According to r²SCAN+rVV10, C<sub>10</sub>H<sub>10</sub>N<sub>2</sub>O<sub>8</sub>S<sub>2</sub>Zn (No. 2) has an elastic constant (C11) of 25.1 GPa, an elastic constant (C12) of 18.8 GPa, an elastic constant (C13) of 11.5 GPa, an elastic constant (C22) of 75.2 GPa, an elastic constant (C23) of 16.7 GPa and an elastic constant (C33) of 36.8 GPa.
According to r2SCAN, PtCu4Si (C2/m) has a bulk modulus of 184 GPa.
At the r2SCAN level, MgPdPt<sub>14</sub> (No. 123) shows an absorption of a small sphere in water (400 to 700 nm) of 13 μm²/μm³ and an absorption of a small sphere in water (700 to 1350 nm) of 2.1 μm²/μm³.
According to r2SCAN, CaHfO<sub>3</sub> (No. 140) has a mean electron mass of 0.84 m_e.
According to HSE06, CrP<sub>2</sub>O<sub>7</sub> (No. 14) has a calculated band gap of 1.9 eV.
At the r²SCAN+rVV10 level, C<sub>22</sub>H<sub>22</sub>N<sub>2</sub>O<sub>6</sub> (No. 2) shows an electrons per atom (filled shells, C 2p) of 2.7, a band centre from the valence band top (filled shells, C 2p) of -4.62 eV, an electrons per atom (filled shells, H 1s) of 0.6, a band centre from the valence band top (filled shells, H 1s) of -5.41 eV, an electrons per atom (filled shells, O 2p) of 4.7 and a band centre from the valence band top (filled shells, O 2p) of -3.58 eV.
According to r²SCAN+rVV10, SrAl<sub>2</sub>Se<sub>2</sub>S<sub>2</sub> (No. 66) has a hole mass (along c) of 0.39 m_e, a hole mass (along a) of 1.5 m_e and a hole mass (along b) of 4.7 m_e.
According to r2SCAN, Mg<sub>2</sub>Pt<sub>2</sub>Zn (No. 71) has a nearest neighbours (Pt–Zn) of 2.51 Å and a nearest neighbours (Mg–Pt) of 2.72 Å.
According to r²SCAN shifted to the HSE06 gap, Na<sub>2</sub>Cd<sub>2</sub>PoO<sub>6</sub> (No. 12) has a refractive index at 589 nm (perpendicular to the ab plane) of 1.94, a refractive index at 589 nm (along a) of 2.03 and a refractive index at 589 nm (along b) of 2.04.
At the HSE06 level, SrIn2Sn (P21/m) shows a calculated band gap of 0.0 eV.
According to r2SCAN, Na<sub>3</sub>B<sub>3</sub>O<sub>4</sub>(OH)<sub>4</sub> (No. 9) has a calculated band gap of 5.5 eV.
According to r²SCAN+rVV10, Y<sub>3</sub>InSe (No. 62) has a mean Bader charge (Y) of 1.32 e, a mean Bader charge (In) of -2.22 e and a mean Bader charge (Se) of -1.75 e.
At the r²SCAN+rVV10 level, FeInO (No. 123) shows a states at the Fermi level of 0.38 per eV per atom.
According to r2SCAN, Sr<sub>2</sub>PtSn<sub>6</sub> (No. 38) has a states at the Fermi level of 0.37 per eV per atom.
According to r2SCAN, NiIrVS<sub>4</sub> (No. 74) has a states at the Fermi level of 0.53 per eV per atom.
At the r²SCAN+rVV10 level, Rb2AcUS4 (P2/m) shows a sizes of spin moments (with spin-orbit coupling, U) of 2.47 μB and a net spin moment (with spin-orbit coupling) of 2.89 μB per formula unit.
According to r2SCAN, Ti<sub>10</sub>FeSb<sub>5</sub> (No. 97) has a states at the Fermi level per eV per atom of its element (Ti 3d) of 0.99, a states at the Fermi level per eV per atom of its element (Fe 3d) of 0.81, a states at the Fermi level per eV per atom of its element (Sb 5s) of 0.007 and a states at the Fermi level per eV per atom of its element (Sb 5p) of 0.064.
According to r²SCAN+rVV10, C<sub>10</sub>H<sub>2</sub>Ag<sub>4</sub>O<sub>8</sub> (No. 14) has a bulk modulus of 42 GPa.
At the r2SCAN level, AuIrS<sub>2</sub> (No. 166) shows an elastic constant (C11) of 180 GPa, an elastic constant (C12) of 72.9 GPa, an elastic constant (C13) of 97.1 GPa, an elastic constant (C33) of 336 GPa, an elastic constant (C44) of 20.7 GPa and an elastic constant (C14) of -3.1 GPa.
According to r2SCAN, Zr<sub>6</sub>CuO (No. 2) has a permittivity at 633 nm (ε1) of 0.64 and a permittivity at 633 nm (ε2) of 23.
According to r²SCAN+U, SrWF6 (R-3) has a site moments (W) of 0.96 μB.
According to r2SCAN, ErPt<sub>2</sub>Si<sub>2</sub> (No. 129) has an absorption of a small sphere in water (400 to 700 nm) of 20 μm²/μm³ and an absorption of a small sphere in water (700 to 1350 nm) of 7.9 μm²/μm³.
According to r2SCAN, VPd3Pt (Cmcm) has a mean Bader basin volume (V) of 9.7 Å³, a mean Bader basin volume (Pd) of 15.3 Å³ and a mean Bader basin volume (Pt) of 17.8 Å³.
At the r²SCAN+U+rVV10 level, Cs<sub>2</sub>TiBr<sub>4</sub> (No. 139) shows an electrons per atom (filled shells, Cs 5p) of 6.0, a band centre from the valence band top (filled shells, Cs 5p) of -8.55 eV, an electrons per atom (filled shells, Ti 3d) of 2.7, a band centre from the valence band top (filled shells, Ti 3d) of -1.20 eV, an electrons per atom (filled shells, Br 4p) of 5.7 and a band centre from the valence band top (filled shells, Br 4p) of -3.17 eV.